With r2SCAN+rVV10, we obtain for FrZnCmS3 (space group Cmcm) an effective mass of holes in the a direction of 0.97 m0, a b-axis hole effective mass of 5.9 m0 and a c-axis hole effective mass of 7.3 m0.
With r2SCAN+rVV10, we obtain for C12H16BrFN2Pd (space group P-1) an enthalpy of formation of -0.15 eV/atom.
Calculations on CsAcGeS4 (space group P21/m) with r2SCAN+rVV10 yield a Cs 5p orbital occupancy per atom of 6.0, a Cs 5p-band center vs. VBM (occupied states) of -7.37 eV, an Ac 6d orbital occupancy per atom of 1.7, an Ac 5f orbital occupancy per atom of 0.5, an Ac 5f-band center vs. VBM (occupied states) of -2.94 eV and a Ge 4s orbital occupancy per atom of 1.1.
Calculations on K2NbO6Ta (space group P4mm) with r2SCAN shifted to the HSE06 gap yield an ordinary refractive index at 589 nm of 2.24 and a real part of the refractive index for E ∥ c at 589 nm of 2.17. In the lab, KTa0.5Nb0.5O3 (alloy) shows a refractive index of 2.275 (film, at 488 nm). In the lab, KTa0.5Nb0.5O3 (alloy, tetragonal perovskite, P4mm) shows a refractive index of 2.258 (at 632.8 nm, in the basal plane, 298 K, epitaxial film on (001) MgO, prism coupling).
Calculations on Ag4Mo2O9 (space group P-1) with r2SCAN meta-GGA yield an average volume per atom of 13.1 Å³/atom.
With r2SCAN meta-GGA, we obtain for IrMgRhY (space group F-43m) a NN Mg–Ir separation of 2.83 angstrom, a NN Mg–Rh separation of 2.83 angstrom and a NN Y–Rh separation of 2.83 angstrom.
With r2SCAN meta-GGA, we obtain for AuB2Pt2 (space group I4/mmm) an ε_2 at 0.5 eV excluding the intraband (Drude) term of 5.0, an ε_2 at 0.75 eV excluding the intraband (Drude) term of 1.6, an ε_2 at 1 eV excluding the intraband (Drude) term of 1.5, an ε_2 at 1.25 eV excluding the intraband (Drude) term of 3.7, an ε_2 at 1.5 eV excluding the intraband (Drude) term of 8.4 and an ε_2 at 2 eV excluding the intraband (Drude) term of 12.
Calculations on Cu3Ir2La3 (space group Cmcm) with r2SCAN meta-GGA yield a ⟨ε_2^inter⟩ (800–2500 nm) of 37.
With r2SCAN+U, we obtain for Cl6KPuRb (space group Cc) a ⟨V_Bader⟩(Rb) of 29.0 Å^3, a ⟨V_Bader⟩(K) of 23.5 Å^3, a ⟨V_Bader⟩(Pu) of 17.9 Å^3 and a ⟨V_Bader⟩(Cl) of 34.5 Å^3.
With r2SCAN meta-GGA, we obtain for CaGa2Ni4Y2 (space group C2/m) an ε_2 at 3 eV excluding the intraband (Drude) term of 10 and an ε_2 at 5 eV excluding the intraband (Drude) term of 6.0.
Calculations on Cu3GdIn3Y2 (space group Amm2) with r2SCAN meta-GGA yield a density of states at the Fermi energy of 0.40 per eV per atom.
With r2SCAN + SOC, we obtain for SiO2 (space group C2221) a VB spin splitting of 0.00 meV and a conduction-band spin splitting of 0.00 meV.